With HSE06, we obtain for a Hf atom (bonded to 5 O at 1.93 to 2.28 Å; 2.0 Å from the defect's centre; 1.2 Å into the monoclinic HfO2 from the interface) at an O vacancy (charge 0; 2.5 Å into the monoclinic HfO2 from the interface) in a stack of monoclinic HfO2(001) on amorphous SiO2 (remark: one small model of the interface) an IAO partial charge on Hf in the ground state of 1.29 e.
Calculations on a Hf atom (bonded to 1 H at 1.96 Å and 6 O at 1.97 to 2.80 Å; bonded to the added H; 1.3 Å into the orthorhombic Hf0.5Zr0.5O2 from the interface) at an O vacancy with added 2 H (charge 0; 0.3 Å into the amorphous SiO2 from the interface) in a stack of o-Hf₀.₅Zr₀.₅O₂(100) on a-SiO₂ with HSE06 (remark: one small model of the interface; the alloy is an ordered stand-in; atoms move off their sites) yield an IAO partial charge on Hf in the ground state of 1.50 e.